Simulation summary

* reaction Mo((CH3)3CN)2(N(CH3)2)2* → Mo((CH3)3CN)(N(CH3)2)2* + (CH3)3CN* on Mo(321) precovered with 3.0 N(CH3)2 per nm², slab cell with a surface area of 1.67 nm²: rev-vdW-DF2 (remark: this method missed its lab check on clean surfaces' barriers; the saddle has no imaginary mode on a rigid slab; it binds differently on the clean surface; the clean surface's value is doubtful) ΔΔE_TS (covered − clean, each vs. gas phase) 5.13 eV
* Al(CH3)2Cl* → Al(CH3)Cl* + CH3* on the (110) face of CoAl, Al/Co-terminated, with 6.6 Cl nm⁻² preadsorbed, slab cell with a surface area of 0.91 nm²: RPBE//rev-vdW-DF2 (remark: may include the slab's own magnetism; the program warned about an electronic state; the layer rearranges into a higher form than its reference, and a lower one may exist; it binds differently on the clean surface) ΔΔE_TS (covered − clean, each vs. gas phase) 1.80 eV
* reaction H2O* + O* → 2 OH* on Si-terminated NbSi2(10-12) precovered with 13.7 O per nm², slab cell with a surface area of 1.53 nm²: optB88-vdW//rev-vdW-DF2 (remark: the same calculation in rev-vdW-DF2 missed its lab check on clean surfaces' barriers; the layer has a lower arrangement that the search missed; the surface itself rearranges; the layer rearranges into a higher form than its reference, and a lower one may exist; may include a further rebuilding of the surface; the barrier may be too low, as DFT didn't follow the whole path) ΔΔE_TS (covered − clean, each vs. gas phase) -0.56 eV
* reaction Ni(iPr-dad)2* → Ni(CH3CH(CH3)NCHCHNC(CH3)CH3)(iPr-dad)* + H* on Ni/Si-terminated NiSi(111) precovered with 2.6 H per nm², 1.54 nm² cell, iPr-dad: 1,4-diisopropyl-1,4-diazabutadiene: rev-vdW-DF2 (remark: this method missed its lab check on clean surfaces' barriers; it binds differently on the clean surface) ΔΔE_TS (covered − clean, each vs. gas phase) 0.45 eV
* the reaction cyclo[CCHCHCHCH]* → cyclo[CCCHCHCH]* + H* on Si-terminated PtSi(011) (axes b < a < c) precovered with 12.7 Pt per nm², 1.58 nm² cell: rev-vdW-DF2 (remark: this method missed its lab check on clean surfaces' barriers; the layer has a lower arrangement that the search missed; the surface itself rearranges; counts from the reactant's rearranged layer; the top may be too high, as its layer is in a higher form than the reactant's; the layer is metastable) ΔΔE_TS (covered − clean, each vs. gas phase) -0.15 eV
* SiH2Cl2* → SiH2Cl* + Cl* on Co/Si-terminated CoSi(100) with 1.9 Cp/nm² preadsorbed, slab cell with a surface area of 1.56 nm²: RPBE//rev-vdW-DF2 (remark: the barrier may be too high, as the path starts above the reactants' lowest state; the clean surface's value is doubtful; the clean surface's cell may differ in width) ΔΔE_TS (covered − clean, each vs. gas phase) 0.08 eV
* Cl loss from Ta(CH3)3Cl2* to give Ta(CH3)3Cl* and Cl* on the Si-terminated (10-12) facet of TaSi2 already carrying 13.8 H adatoms per nm², slab cell with a surface area of 1.53 nm²: rev-vdW-DF2 (remark: this method missed its lab check on clean surfaces' barriers; the surface itself rearranges; it binds differently on the clean surface) ΔΔE_TS (covered − clean, each vs. gas phase) 1.41 eV
* dissociation of adsorbed HCOOH into adsorbed COOH and H on the Ir(111) surface precovered with 1.9 MeCp ligands per nm², slab cell with a surface area of 1.61 nm²: rev-vdW-DF2 (remark: this method missed its lab check on clean surfaces' barriers; the clean surface's cell may differ in width) ΔΔE_TS (covered − clean, each vs. gas phase) -0.16 eV
* reaction Rh(cod)(Cp)* → Rh(Cp)* + cod* on Rh(111) precovered with 7.6 CO per nm², 1.57 nm² cell, cod: 1,5-cyclooctadiene: RPBE//rev-vdW-DF2 (remark: the barrier may be too high, as the path starts above the reactants' lowest state; DFT didn't follow the whole path; the clean surface's value is doubtful) ΔΔE_TS (covered − clean, each vs. gas phase) 1.05 eV
* Al(CH3)3* → Al(CH3)2* + CH3* on the (111) face of Al3Sc, Al/Sc-terminated, with 7.7 Br nm⁻² preadsorbed, slab cell with a surface area of 1.16 nm²: r2SCAN+rVV10//rev-vdW-DF2 (remark: the same calculation in rev-vdW-DF2 missed its lab check on clean surfaces' barriers; it binds differently on the clean surface) ΔΔE_TS (covered − clean, each vs. gas phase) 2.08 eV
* reaction Ti(N(CH3)2)3(Cp)* → Ti(CH3NCH2)(N(CH3)2)2(Cp)* + H* on Si-terminated C54-TiSi2(111) precovered with 4.4 I per nm², slab cell with a surface area of 1.82 nm²: r2SCAN+rVV10//rev-vdW-DF2 (remark: the same calculation in rev-vdW-DF2 missed its lab check on clean surfaces' barriers; it binds differently on the clean surface) ΔΔE_TS (covered − clean, each vs. gas phase) 0.38 eV
* the reaction MoO2* → MoO* + O* on Si-terminated Mo3Si(110) precovered with 11.8 O per nm², 1.35 nm² cell: rev-vdW-DF2 (remark: this method missed its lab check on clean surfaces' barriers; the layer has a lower arrangement that the search missed; the surface itself rearranges; the layer rearranges into a higher form than its reference, and a lower one may exist) ΔΔE_TS (covered − clean, each vs. gas phase) 0.71 eV
* surface reaction HCOOH* → CHOH* + O* over Ru(0001) at a Me-amd coverage of 3.1 per nm², 1.59 nm² cell, Me-amd: N,N'-dimethylacetamidinate: RPBE//rev-vdW-DF2 (remark: it binds differently on the clean surface; the clean surface's cell may differ in width) ΔΔE_TS (covered − clean, each vs. gas phase) 1.15 eV
* dissociation of adsorbed IrF6 into adsorbed IrF5 and F on CH3-precovered Al/Ir-terminated IrAl(110) (6.8 CH3/nm²), slab cell with a surface area of 1.02 nm²: optB88-vdW//rev-vdW-DF2 (remark: the same calculation in rev-vdW-DF2 missed its lab check on clean surfaces' barriers; the saddle has no imaginary mode on a rigid slab; it binds differently on the clean surface) ΔΔE_TS (covered − clean, each vs. gas phase) 0.60 eV
* SiH3CH3* dissociation into SiH2CH3* and H* on the Si-terminated (112) surface of tetragonal WSi2 with 8.0 preadsorbed Cl atoms per nm², slab cell with a surface area of 1.24 nm²: RPBE//rev-vdW-DF2 (remark: the layer has a lower arrangement that the search missed; the surface itself rearranges; counts from the reactant's rearranged layer; the top may be too high, as its layer is in a higher form than the reactant's; may include a further rebuilding of the surface; it binds differently on the clean surface) ΔΔE_TS (covered − clean, each vs. gas phase) 2.18 eV
* TiCl4* → TiCl3* + Cl* on Al3Ti(110), Al-terminated, 5.7 C2H5 nm⁻² precoverage, slab cell with a surface area of 1.4 nm²: r2SCAN+rVV10//rev-vdW-DF2 (remark: the same calculation in rev-vdW-DF2 missed its lab check on clean surfaces' barriers; the program warned about an electronic state; the layer rearranges into a higher form than its reference, and a lower one may exist; only an estimate, as no saddle converged; it binds differently on the clean surface) ΔΔE_TS (covered − clean, each vs. gas phase) 2.61 eV